DFT results

Calculations on Co_Te point defect in suspended monolayer 2H-MoTe<sub>2</sub> with HSE06 yield an equilibrium charge state at midgap of 0.00 e, a highest stable charge state of 1 e and a q<sub>min</sub> (stable charge states) of -1 e.
Calculations on the Ti adatom on freestanding 1L-MoS<sub>2</sub> (2H, biaxial strain ε = +4%) with r²SCAN+rVV10 yield an equilibrium charge state at midgap of 0.00 e.